Computed values

compound & symmetry & system & theory & result \\
\hline
sulfur & C2/c & +1.5% biaxial strain parallel to (100), zero out-of-plane strain & HSE06+D3 & mean distance to the nearest neighbour 2.028 Å; shortest distance from S to its first shell of neighbours 2.021 Å; longest distance from S to its first shell of neighbours 2.055 Å \\
Ag$_{7}$Ge & Fm$\bar{3}$m & -0.5% (001) biaxial strain & PET-OMAD-S (machine-learned potential) & energy relative to the unstrained cell 0.248 meV/atom; mean in-plane stress, positive in tension -0.471 GPa \\